Computed values

Within r2SCAN meta-GGA, cadmium substituting for niobium in CuAu-type IrNb (1 in 16) is found to have an energy of substitution of 1.58 eV.
Lead substituting for indium (site 2 of 2) in In₃La₉N₂ (P3̄m1) (1 in 6) was studied in DFT (PBEsol), where its N(E) within ~0.4 eV of EF equals 0.910 states/eV per atom.
Within MACE-MPA-0 (machine-learned potential), Ba3SrLa2O6 (C2) is found to have an atomic volume of 20.0 Å³/atom.
Within r2SCAN+D3(BJ)-ATM+SOC, an isolated sheet of S₇Se₃W₅ (Cm) (2 layers) (remark: doubtful) is found to have an electron affinity of 3.78 eV.
Within HISS, Hf₃N₄V (R3̄m) is found to have a N(E) within ~0.4 eV of EF of 0.286 states/eV per atom.
the BiSbSn₂Te₅ (010) surface (Cm) (12.4 Å film) was studied in rSCAN, where its ionization potential (IP) equals 4.64 eV.
Within DFT-LDA, the CSi₇Sn₂ (112̄0) surface (R3m) (7.7 Å film) is found to have a theoretical bandgap energy of 0.00 eV.
Within WC, sulfur substituting for oxygen (next to 1 Ti) in potassium dititanate (K₂Ti₂O₅) (C2/m) (1 in 20) (remark: doubtful: it includes the strain energy of another functional's geometry) is found to have an energy of substitution of 2.56 eV.
the P₂Pt₂SrY (112̄0) surface (P3̄m1) (6.1 Å film) was studied in r2SCAN+SOC (remark: doubtful: it includes the strain energy of another functional's geometry), where its γ_surf equals 1.35 J/m2.
MoPtNi2 (I4/mmm) was studied in PET-OMat-S (machine-learned potential), where its formation enthalpy equals -0.14 eV/atom.
Manganese substituting for titanium (next to 4 Bi and 8 Ti) in BiTi₇ (I4/mmm) (1 in 28) was studied in DFT (PBEsol) (remark: doubtful: it relaxed to a cell whose proportions differ from the given one's by over 8%), where its N(E) within ~0.4 eV of EF equals 1.306 states/eV per atom, its spin polarisation near the Fermi level equals -3.15 %, its total spin moment ms of the cell equals 6.028 μ_B and its maximum site-projected spin moment equals 3.459 μ_B.
Ag₃Au₄ (Immm) was studied in DFT (PBEsol), where its formation enthalpy equals -0.06 eV/atom.
Within MACE-MPA-0 (machine-learned potential), Ag₈Al₃ (C2/m) is found to have a bulk modulus B0 of 85 GPa.
the CaGaNi₂ (101̄0) surface (P6₃/mmc) (3.5 Å film) was studied in vdW-DF3-opt1 (remark: doubtful: it includes the strain energy of another functional's geometry), where its γ_surf equals 1.67 J/m2.
Within vdW-DF-C09, the NTiZr (001) surface (C2/m) (4.9 Å film) (remark: doubtful: it includes the strain energy of another functional's geometry) is found to have a γ_surf of 2.27 J/m2.
Within HSE06 hybrid DFT, the Ba₂MgSn₆ (101̄0) surface (P3̄m1) (6.0 Å film) is found to have a work function Φ of 3.18 eV.
Within HISS, the Fe₂PdPt (110) surface (P4/mmm) (7.6 Å film) is found to have a theoretical bandgap energy of 0.00 eV.
Within DFT-LDA, AgAuMn (I4mm) (remark: doubtful: it includes the strain energy of another functional's geometry) is found to have a formation enthalpy of 0.20 eV/atom.
Cl substituting for Se (site 2 of 2) in Pt3Se4 (R-3m) (1 in 16) was studied in vdW-DF3-opt1, where its N(E) within ~0.4 eV of EF equals 0.338 states/eV per atom.
Au substituting for Cu (next to 5 In and 9 Ni) in Ni5Cu3In4 (P3m1) (1 in 9) was studied in DFT (PBEsol), where its energy of substitution equals 0.15 eV.
Within SCAN+rVV10, the AgCaPdZn (112̄0) surface (R3m) (8.8 Å film) is found to have a work function Φ of 3.90 eV.
Within DFT (PBEsol), titanium substituting for scandium (site 1 of 3) in Cu₄Sc₃Y (P4/mmm) (1 in 12) is found to have a N(E) within ~0.4 eV of EF of 0.875 states/eV per atom.
A neutral gallium antisite on the antimony site (site 1 of 7) in Al₂Ga₅Sb₇ (R3m) (42-atom cell, from the pure elements) was studied in DFT (PBEsol) (remark: doubtful: it relaxed to a cell whose proportions differ from the given one's by over 8%), where its formation enthalpy equals 1.04 eV.
Within HSE06 hybrid DFT, Se₄SiSn₂ (Cm) is found to have a theoretical bandgap energy of 1.00 eV.